First-principles data

| compound | space group | case | method | remark | electron affinity [eV] |
|---|---|---|---|---|---|
| Ba4 Cl4 Si1 | No. 12 | (001) surface, 9.7 Å thick layer | DFT (PBEsol) | - | 2.40 |
| HgTeCl | P-1 | sheet, 2 layers | r2SCAN+D3(BJ)+SOC | - | 4.31 |
| Cl2 Nb1 Se2 | No. 2 | 2D form, 2-layer slab | rVV10 | - | 4.38 |
| Cl1 Cu1 In2 Se3 | No. 8 | (010) surface, 4.1 Å thick layer | r2SCAN meta-GGA | - | 4.42 |
| Rb2SnZn2Te4 (rubidium tin zinc telluride) | No. 12 | (010) surface, 4.4 Å thick layer | HISS+SOC | - | 2.66 |
| LiCrBr4 (lithium chromium bromide) | - | neutral Cr antisite on the Li site in a sheet, 36-atom simulation cell | HSE06 hybrid DFT | doubtful | 5.02 |
| HfZrVS6 (hafnium zirconium vanadium sulfide) | No. 146 | 2D form, 1 ML | HSE06+D3(BJ) | doubtful | 5.92 |
| Ag2 Ge1 Te3 | No. 36 | (110) surface, 13.2 Å thick layer | HISS | - | 4.29 |
| Cs5CuSb2 (cesium copper antimonide) | No. 166 | (10-10) surface, 9.2 Å thick layer | r2SCAN meta-GGA | doubtful: the result may have an error that comes from the set-up or the analysis | 1.51 |
| K1 N1 O2 | No. 14 | (010) surface, 14.3 Å thick layer | DFT (PBEsol) | - | 2.93 |
| NbGaF6 | - | (001) film, about 13 Å thick (on the ordered crystal's own axes), with Cl for the outermost F | r2SCAN meta-GGA | - | 4.44 |
| B1 Ga1 P2 | No. 156 | (11-20) surface, 8.7 Å thick layer | MS0 | - | 4.13 |